Computed values

NiPtF6 [Fm-3m, cubic], (100) face by r2SCAN (remark: perhaps lowered by a distortion) → surface energy γ 0.83 J/m2
Sr2Sc2Se5 [Cmc21, orthorhombic] by r2SCAN → ρ_calc 4.53 g/cc, cohesive energy (E_coh) 4.79 eV/atom
ZrB8 [C2/m] by r2SCAN → magnetic moment per atom 0.00 μ_B/atom
HfSnF8 [Cmmm, orthorhombic] by r2SCAN → E_f -3.28 eV/atom
MgSc2WTe6 [P1, triclinic] by r2SCAN+rVV10 → ρ_calc 6.30 g/cc, energy relative to the most stable decomposition products 119 meV atom⁻¹, cohesive energy (E_coh) 4.21 eV/atom, DOS(E_F) 0.15 per eV per atom
Sr2ZnO2(SeO4) [Pnma, orthorhombic] by r2SCAN → E_f -1.85 eV/atom
BaCoTe3 [P21/c, monoclinic] by r2SCAN → ρ_calc 6.17 g/cc, energy relative to the most stable decomposition products 74 meV atom⁻¹, cohesive energy (E_coh) 3.59 eV/atom, DOS(E_F) 0.18 per eV per atom
YNi2F7 [P21/c, monoclinic] by r2SCAN+U → ρ_calc 4.84 g/cc, energy relative to the most stable decomposition products 23 meV atom⁻¹
Ge5Si3O16 [Cmmm, orthorhombic] by HSEsol → theoretical minimum vertical gap between the valence and conduction bands 5.16 eV, ρ_calc 5.71 g/cc, energy relative to the most stable decomposition products 48 meV atom⁻¹
CuNiGeO4 [Imma, orthorhombic] by r2SCAN+U → largest site-resolved magnetic moment 1.69 Bohr magnetons, magnetic polarization J 0.00 T, energetic preference for ferromagnetism over the lowest-lying alternative ordering -3 meV per magnetic atom
Li3Mg2Ni2RuO8 [Cmm2, orthorhombic] by r2SCANh → theoretical bandgap energy 1.28 eV
ScSnSbS5 [P21/m, monoclinic] by r2SCAN+rVV10 → magnetic moment per atom 0.00 μ_B/atom
Ba2IrO5 [Pnma, orthorhombic] by r2SCAN (remark: not an altermagnet) → maximum spin polarization of the current over all directions 0.00 %, maximum altermagnetic spin splitting 0.00 eV, mean altermagnetic band splitting 0.000 eV
strontium telluride [Cmcm, orthorhombic] by r2SCAN+rVV10 → E_f -1.89 eV/atom
Al3CrO6 [R32, rhombohedral], (01-18) face by r2SCAN+U → surface energy γ 1.83 J/m2
nickel rhodite [Imma, orthorhombic] by r2SCAN+U → E_f -1.01 eV/atom
Ni6AlP2Se4 [R3m, rhombohedral] by r2SCAN+rVV10 → E_f -0.51 eV/atom
Cr(BF4)F2 [C2/m, monoclinic] by r2SCAN+U → magnetic moment per atom 0.00 μ_B/atom
CuSc2O4 [P2/c, monoclinic] by r2SCAN (remark: the magnetic order is undecided) → magnetic moment per atom 0.00 μ_B/atom
Ba2O(O2) [I41/amd, tetragonal] by r2SCAN → E_f -2.35 eV/atom
GaAlTeS [R3m] by r2SCAN's harmonic phonons → zero-point renormalization of the band gap at fixed lattice parameters (r2SCAN phonons) -87 meV, fixed-cell band-gap renormalisation at room temperature using r2SCAN phonons -191 meV
BaTi2O4 [Pnma, orthorhombic] by r2SCAN+U → theoretical minimum vertical gap between the valence and conduction bands 1.62 eV
MgMn5Cr(PO4)6 [P1, triclinic] by r2SCAN+U → E_f -2.41 eV/atom
MoMn5C3 [Cm, monoclinic] by PBEsol → E_f -0.05 eV/atom
MoRh2Cu [Cmcm] by r2SCAN → theoretical bandgap energy 0.00 eV
MgAl6As4Te4 [F-43m, cubic] by HSE06 → magnetic moment per atom 0.00 μ_B/atom
Zn2AuInO4 [R3m], (11-20) surface by r2SCAN → VBM depth below vacuum 4.89 eV
BaMn2Cu3GeAs2 [P4mm, tetragonal] by r2SCAN → largest site-resolved magnetic moment 3.74 Bohr magnetons, magnetic polarization J 0.00 T, magnitude of the spin polarisation P at the Fermi energy 0.00 %, energetic preference for ferromagnetism over the lowest-lying alternative ordering -132 meV per magnetic atom
HfFe3Co4 [Im-3m] by r2SCAN → E_f -0.17 eV/atom
Mo3O5 [P21/c, monoclinic] by r2SCAN+U → theoretical bandgap energy 1.01 eV
Zr3O [R-3m], (10-10) surface by PBEsol → E_vac − E_F 3.99 eV
Li2FeF4 [Fdd2] by r2SCAN+U → theoretical minimum vertical gap between the valence and conduction bands 3.39 eV